Calculated properties

1. Au$_2$Zr [I4/mmm], (100) surface, 3.5 Å film: r2SCAN+SOC γ$_{surf}$ 1.76 J/m^2
2. Ca2Co2CuO5 [Amm2]: MACE-MPA-0 (machine-learned potential) (remark: doubtful: the cell and its end members may not have kept one structure) energy of mixing ΔE$_{mix}$ (reference states: Ca$_2$Cu$_3$O$_5$ and Ca$_2$Co$_3$O$_5$, both in space group Cmmm) -3.201 meV/atom
3. F$_8$HfSn$_2$, neutral point defect V$_{F}$ (site 3 of 3) in a sheet, 33-atom cell: DFT (PBEsol) (remark: doubtful) valence band maximum below the vacuum level 4.28 eV
4. BaSrCa2Pt [P4/mmm]: r2SCAN+rVV10 density of electronic states g(E) within roughly 0.4 eV on either side of the Fermi level 0.761 states/eV per atom